At the DFT-PBE level, Ti₂LuNaO₆ in Amm2 shows a first-shell Na bond distance (max.) of 2.746 Å.
At the DFT-PBE level, In₂Na₂GeS₆ in Cc (+2.25% uniaxial strain along [100]) shows a first-shell Na bond distance (max.) of 3.207 Å and a mean transverse strain ε_trans of -0.920 %.
At the DFT-PBEsol level, ZnNaHBr₂ in Pmmm shows a first-shell Na bond distance (max.) of 3.111 Å.
At the DFT-r2SCAN level, MnNa₄N₂S in P4/mmm (remark: doubtful) shows a first-shell Na bond distance (max.) of 2.458 Å.
According to DFT-PBEsol, MnNaO₂ in P2/c (-2.4% biaxial strain in the (010) plane) has a first-shell Na bond distance (max.) of 2.351 Å and an out-of-plane strain normal to (010) of 1.447 %.
According to DFT-PBEsol, BiNa₃O₄ in Cmmm (-2.4% biaxial strain in the (001) plane) has a first-shell Na bond distance (max.) of 2.563 Å and an out-of-plane strain normal to (001) of 0.986 %.
According to DFT-PBEsol, GaNaK₂As₂ in Ibam (-3% biaxial strain in the (001) plane) has a first-shell Na bond distance (max.) of 3.351 Å and an out-of-plane strain normal to (001) of 1.650 %.
At the DFT-PBE level, MnFeNaO₄ in Imma (-1.5% uniaxial strain along [001]) shows a first-shell Na bond distance (max.) of 2.173 Å and a mean transverse strain ε_trans of 0.625 %.